Task: estimate the HSE06 result for the P_O defect in Sc3InO (space group R-3m, No. 166) (1 in 7) (remark: doubtful: it includes the strain energy of another functional's geometry).
Answer: substitutional energy 3.44 eV

Task: estimate the mBJ result for the neutral Vac_Sr defect in strontium hexafluorogermanate (space group R-3, No. 148) (32-atom cell).
Answer: net spin magnetic moment per cell 2 μ_B and max. atomic spin moment m_s 0.292 μ_B